At the r2SCAN+rVV10 level, BaAg2AsSe4 (I222) shows a rigidity modulus of 10.2 GPa, a Young's modulus of 28.2 GPa, a Poisson's ratio σ of 0.38, a ρ of 5.77 g/cc, a bulk modulus under hydrostatic loading of 37.4 GPa and an elastic anisotropy (universal index) of 1.5.
In experiments on KLiSO4 (P63), the density is 2.393 g/cm³. At the r2SCAN meta-GGA level, hexagonal lithium potassium sulphate shows a rigidity modulus of 20.2 GPa, a Young's modulus of 51.7 GPa, a Poisson's ratio σ of 0.28, a ρ of 2.40 g/cc, a bulk modulus under hydrostatic loading of 39.4 GPa and an elastic anisotropy (universal index) of 0.29.
According to r2SCAN meta-GGA, Hf4Ir7Ge6 (Im-3m) has a rigidity modulus of 104 GPa, a Young's modulus of 270 GPa, a Poisson's ratio σ of 0.30, a ρ of 15.3 g/cc, a bulk modulus under hydrostatic loading of 222 GPa and an elastic anisotropy (universal index) of 0.03.
At the r2SCAN+U level, LiNiCoF6 (P42nm) shows a rigidity modulus of 42.5 GPa, a Young's modulus of 110 GPa, a Poisson's ratio σ of 0.30, a ρ of 4.14 g/cc, a bulk modulus under hydrostatic loading of 91.0 GPa and an elastic anisotropy (universal index) of 1.1.